Calculated properties

Cs₄CuKO₂S (space group #123) / HSE06 / theoretical Eg (direct): 2.25 eV / theoretical band gap including spin-orbit coupling: 2.20 eV
As₂Cl₄F₆ (space group #85) / r2SCAN+rVV10 / per-atom electron population of the occupied As(4s) states: 0.9 / barycentre of the filled part of the As 4s band referenced to the valence band edge Ev: -11.03 eV / per-atom electron population of the occupied As(4p) states: 1.2 / barycentre of the filled part of the As 4p band referenced to the valence band edge Ev: -4.35 eV / per-atom electron population of the occupied Cl(3p) states: 5.0 / barycentre of the filled part of the Cl 3p band referenced to the valence band edge Ev: -1.40 eV
TaNbO5 (space group P21/c) / HSE06 / theoretical electronic band gap: 4.09 eV
RuTa₃Ti₂ (space group #194) / r2SCAN / ε′(633 nm): -9.4 / imaginary part of the dielectric function at 633 nm: 25
PdSnY (space group #189) / r2SCAN / imaginary part of the interband dielectric function at 0.5 eV: 37 / imaginary part of the interband dielectric function at 0.75 eV: 26 / imaginary part of the interband dielectric function at 1 eV: 20 / imaginary part of the interband dielectric function at 1.25 eV: 14 / imaginary part of the interband dielectric function at 1.5 eV: 13 / imaginary part of the interband dielectric function at 2 eV: 13
Ca₄Cu₂Mg₃ (space group #12) / r2SCAN / shortest Cu–Cu bond length: 2.46 angstrom / shortest Mg–Cu bond length: 2.68 angstrom / shortest Ca–Cu bond length: 2.96 angstrom / shortest Ca–Mg bond length: 3.36 angstrom
Ba₂GaLaTe₅ (space group #36) / r2SCAN+rVV10 shifted to the HSE06 gap / refractive index along the a axis at 589 nm: 3.08 / RI at 589 nm (along b): 2.90 / n (E ∥ c, λ = 589 nm): 2.91
Ag₂LiNpS₄ (space group #10) / r2SCAN / plasma frequency: 0.35 eV / r.m.s. Fermi speed: 1.49 ×10⁵ m/s / ρ0 × λ: 678 ×10⁻¹⁶ Ω m² / smallest principal plasma frequency: 0.25 eV / largest principal value of ωp: 0.48 eV / figure of merit ρλ along the optimal transport axis: 386 ×10⁻¹⁶ Ω m²
CuMgScSe3 (space group Cmcm) / r2SCAN / mean Bader basin volume V_Bader of Cu: 13.4 Å^3 / mean Bader basin volume V_Bader of Mg: 6.8 Å^3 / mean Bader basin volume V_Bader of Sc: 10.8 Å^3 / mean Bader basin volume V_Bader of Se: 30.1 Å^3
Cl₄CsRbSn (space group #107) / r2SCAN + SOC / spin splitting ΔEVB: 0.00 meV / valence-band spin-splitting coefficient α: 0.22 eV Å / magnitude of the conduction-band spin splitting: 18 meV / conduction band spin splitting parameter αc: 0.55 eV Å
Hf6PtAs2 (space group P-62m) / r2SCAN / ratio of absorption cross-section to particle volume for a small sphere suspended in water at wavelengths of 400 to 700 nm: 14 μm²/μm³ / ratio of absorption cross-section to particle volume for a small sphere suspended in water at wavelengths of 700 to 1350 nm: 4.1 μm²/μm³
BNPdSr (space group #129) / r2SCAN / elastic constant C11: 168 GPa / elastic constant C12: 84.2 GPa / elastic constant C13: 71.6 GPa / elastic constant C33: 200 GPa / elastic constant C44: 51.5 GPa / elastic constant C66: 89.7 GPa
Ti3Rh4Au (space group P4/mmm) / r2SCAN / Ti 3d contribution to N(EF) in states per eV per Ti atom: 0.66 / Rh 4d contribution to N(EF) in states per eV per Rh atom: 0.36 / Au 5d contribution to N(EF) in states per eV per Au atom: 0.075
CaAgGa2 (space group Cmcm) / r2SCAN / Vzz at the Ca nucleus: 0.93 ×10²¹ V/m² / asymmetry parameter η of the Ca EFG tensor: 0.19 / Ca quadrupolar coupling constant CQ (absolute value): 0.917 MHz / highest ν_NQR(Ca): 0.196 MHz / Vzz at the Ag nucleus: -3.96 ×10²¹ V/m² / asymmetry parameter η of the Ag EFG tensor: 0.66
La₂NiO₆Os (space group #148) / r2SCAN+U / electron effective mass in the ab plane: 2.4 m0 / electron effective mass along c: 2.1 m0
C₂₇H₁₈Br₂ (space group #5) / r2SCAN+rVV10 / ratio of bulk modulus to shear modulus: 2.58 / longitudinal wave speed cL: 3.05 km/s / sound velocity vT (shear mode): 1.54 km/s / average sound speed v_avg: 1.73 km/s / Debye temperature (ΘD): 229 K / minimum lattice thermal conductivity: 0.68 W/mK